Calculated properties

formula & space group & system & functional & remark & result \\
\hline
V2IrC & R3m & +1% uniaxial strain along [11-20], other dimensions held & DFT (r2SCAN) & - & lowest optical phonon at the zone centre (negative if imaginary) 115.3 cm⁻¹ \\
CsRbSr2Bi2 & P4mm & - & DFT (PBEsol) & - & lowest optical phonon at the zone centre (negative if imaginary) 31.23 cm⁻¹ \\
ZrTa2Al4 & No. 139 & - & DFT (PBEsol) & - & lowest optical phonon at the zone centre (negative if imaginary) 105.3 cm⁻¹; resistivity from phonons at 300 K (in the basal plane) 43.98 μΩ cm; electron-phonon coupling constant λ 0.176; electrons' mean free path at 300 K 12.08 nm \\
MgCdZn2Se4 & R3m & - & DFT (PBEsol) & - & lowest optical phonon at the zone centre (negative if imaginary) 32.18 cm⁻¹ \\
Al2PAs & No. 156 & (0001)-plane biaxial strain: -1.2% & PET-OMAD-S (machine-learned potential) & - & lowest optical phonon at the zone centre (negative if imaginary) 77.68 cm⁻¹; mean lattice thermal conductivity at 300 K 42.42 W/(m K); lattice thermal conductivity across the c axis at 300 K 45.55 W/(m K); lattice thermal conductivity along the c axis at 300 K 36.16 W/(m K); mean lattice thermal conductivity at 300 K with a single isotope of each element 42.42 W/(m K) \\
NaLiTe & No. 216 & - & SevenNet-0 (machine-learned potential) & - & lowest optical phonon at the zone centre (negative if imaginary) 142.3 cm⁻¹ \\
In2Al2As3Sb & Cm & - & DFT (PBEsol) & - & lowest optical phonon at the zone centre (negative if imaginary) 42.16 cm⁻¹ \\
CuAlSn2O6 & R3 & at 4 GPa & rigid-ion Morse (force field) & - & lowest optical phonon at the zone centre (negative if imaginary) 92.99 cm⁻¹ \\
GeSi6C & No. 156 & - & PET-MAD-S 1.6 (machine-learned potential) & - & lowest optical phonon at the zone centre (negative if imaginary) 83.07 cm⁻¹ \\
HgNi & No. 221 & -2.25% biaxial strain parallel to (001), zero out-of-plane strain & DFT (r2SCAN) & - & lowest optical phonon at the zone centre (negative if imaginary) 195.7 cm⁻¹ \\
ZrGe2 (zirconium digermanide) & No. 63 & - & hybrid DFT (HSE06) & - & lowest optical phonon at the zone centre (negative if imaginary) 103.4 cm⁻¹ \\
Cs2AgAuTe2 & No. 187 & - & MACE-MPA-0 (machine-learned potential) & - & lowest optical phonon at the zone centre (negative if imaginary) 24.24 cm⁻¹ \\
alpha-arsenic(III) selenide & - & -3% strain along [001], no Poisson relaxation & MACE-MPA-0+D3(BJ) (machine-learned potential) & doubtful: it relaxed to a cell whose proportions differ from the given one's by over 8% & lowest optical phonon at the zone centre (negative if imaginary) 11.74 cm⁻¹ \\
SrAg & R-3m & - & PET-MAD-S 1.6 (machine-learned potential) & - & lowest optical phonon at the zone centre (negative if imaginary) 66.67 cm⁻¹ \\
HfZr2Ag & P4/mmm & - & DFT (PBEsol) & - & lowest optical phonon at the zone centre (negative if imaginary) 84.42 cm⁻¹; resistivity from phonons at 300 K (in the basal plane) 28.52 μΩ cm; resistivity from phonons at 300 K (along c) 47.70 μΩ cm; electron-phonon coupling constant λ 0.359; electrons' mean free path at 300 K 5.707 nm \\
MgCo2In & No. 225 & - & SevenNet-l3i5 (machine-learned potential) & - & lowest optical phonon at the zone centre (negative if imaginary) 124.8 cm⁻¹ \\
CdTa2O6 & C2/m & - & DFT (r2SCAN) & - & lowest optical phonon at the zone centre (negative if imaginary) 83.77 cm⁻¹; mean electronic relative permittivity 4.127; long-wavelength refractive index (mean over directions) 2.031 \\
Ga3GeCN3 & No. 6 & - & r2SCAN+D3(BJ)-ATM & - & lowest optical phonon at the zone centre (negative if imaginary) 143.1 cm⁻¹; mean electronic relative permittivity 5.892; long-wavelength refractive index (mean over directions) 2.427 \\
Ag7Si & No. 225 & - & MACE-MPA-0 (machine-learned potential) & - & lowest optical phonon at the zone centre (negative if imaginary) 23.20 cm⁻¹ \\
HfPt8 & No. 139 & - & GFN1-xTB (tight binding) & - & lowest optical phonon at the zone centre (negative if imaginary) 61.28 cm⁻¹ \\
Pd2AuSbSn & No. 156 & - & DFT (PBEsol) & - & lowest optical phonon at the zone centre (negative if imaginary) 49.78 cm⁻¹ \\
Sr3Zn2P4 & No. 12 & - & PET-MAD-S 1.6 (machine-learned potential) & - & lowest optical phonon at the zone centre (negative if imaginary) 91.27 cm⁻¹ \\
CuAu2AsS4 & I-42m & on the lattice of CuAu2AsSe4 & DFT (r2SCAN) & - & lowest optical phonon at the zone centre (negative if imaginary) -83.54 cm⁻¹ \\
AlB2 (aluminum diboride) & No. 191 & +0.5% uniaxial deformation along [0001] & DFT (LDA) & - & lowest optical phonon at the zone centre (negative if imaginary) 297.7 cm⁻¹ \\